Simulation summary

- Nb4VC5 in R-3m, -1% equibiaxial strain in (11-20): MACE-MPA-0 (machine-learned potential) E(ε) − E(0) 4.116 meV per atom, average in-plane normal stress (+ tensile, − compressive) -6.094 GPa
- In2GaAs3 in I-4m2, +2.4% biaxial strain in the (001) plane: PBEsol E(ε) − E(0) 7.118 meV per atom, average in-plane normal stress (+ tensile, − compressive) 1.788 GPa
- TaNbRu5Co in Immm, ε_[100] = +3%, uniaxial: MACE-MPA-0 (machine-learned potential) E(ε) − E(0) 10.09 meV per atom, longitudinal stress in uniaxial tension (+) or compression (−) 7.160 GPa
- W3MoSe8 in Pmm2, -2% equibiaxial strain in (010): CHGNet 0.3.0+D3(BJ) (machine-learned potential) E(ε) − E(0) 12.85 meV per atom, average in-plane normal stress (+ tensile, − compressive) -4.887 GPa
- BaCaTi2O6 in P4/mmm, +4.5% equibiaxial strain in (001): PBEsol E(ε) − E(0) 49.44 meV per atom, average in-plane normal stress (+ tensile, − compressive) 13.71 GPa
- In3GaAsSb3 in Cm, ε_[100] = -1.5%, uniaxial: PET-OMat-S (machine-learned potential) E(ε) − E(0) 1.643 meV per atom, longitudinal stress in uniaxial tension (+) or compression (−) -1.044 GPa
- 24R-zinc sulfide in R3m, ε_[0001] = -1%, uniaxial: CHGNet 0.3.0+D3(BJ) (machine-learned potential) E(ε) − E(0) 0.630 meV per atom, longitudinal stress in uniaxial tension (+) or compression (−) -0.993 GPa
- Ga2Al2Sb3P in P3m1, +3% biaxial strain in the (0001) plane: TPSS (remark: doubtful: it includes the strain energy of another functional's geometry) E(ε) − E(0) 9.217 meV per atom
- YScIn2N4 in R-3m, -4.5% uniaxial strain along [11-20], other dimensions held: PBEsol E(ε) − E(0) 30.92 meV per atom, longitudinal stress in uniaxial tension (+) or compression (−) -18.33 GPa
- In3GaAl2Sb6 in P3m1, -0.5% equibiaxial strain in (11-20): PBEsol E(ε) − E(0) 0.531 meV per atom, average in-plane normal stress (+ tensile, − compressive) -0.427 GPa
- WMoS4 in P-6m2, +2% biaxial strain in the (0001) plane, other dimensions held: PBE+D3(BJ) E(ε) − E(0) 11.89 meV per atom, average in-plane normal stress (+ tensile, − compressive) 5.486 GPa
- MnPd2 in Pnma, +1% equibiaxial strain in (001): MACE-MPA-0 (machine-learned potential) E(ε) − E(0) 2.185 meV per atom, average in-plane normal stress (+ tensile, − compressive) 2.241 GPa